SiPS (Pnma), temperature: 300 | Boltzmann equation in PET-MAD, on a structure that the potential relaxed and DFT didn't | average lattice thermal conductivity at 300 K from the Boltzmann transport equation with a machine-learned potential 19.53 W m-1 K-1 | κ_L along the highest-κ_L direction (BTE, MLIP, 300 K) 44.55 W m-1 K-1 | smallest principal value of the MLIP-based BTE lattice thermal conductivity tensor at 300 K 5.75 W m-1 K-1 | lattice thermal conductivity anisotropy ratio κ_max/κ_min at 300 K (BTE, machine-learned potential) 7.75 | κ_L,avg (300 K, isotopically pure, BTE, MLIP) 19.97 W m-1 K-1 | mean frequency-normalised phonon linewidth at 300 K from MLIP-based Boltzmann transport 0.63 %
Y2Ti2O5S2 (I4/mmm), temperature: 300 | Boltzmann equation in PET-MAD, on a structure that the potential relaxed and DFT didn't | average lattice thermal conductivity at 300 K from the Boltzmann transport equation with a machine-learned potential 6.38 W m-1 K-1 | κ_L along the highest-κ_L direction (BTE, MLIP, 300 K) 8.03 W m-1 K-1 | smallest principal value of the MLIP-based BTE lattice thermal conductivity tensor at 300 K 3.07 W m-1 K-1 | lattice thermal conductivity anisotropy ratio κ_max/κ_min at 300 K (BTE, machine-learned potential) 2.62 | κ_L,avg (300 K, isotopically pure, BTE, MLIP) 6.40 W m-1 K-1 | mean frequency-normalised phonon linewidth at 300 K from MLIP-based Boltzmann transport 2.91 %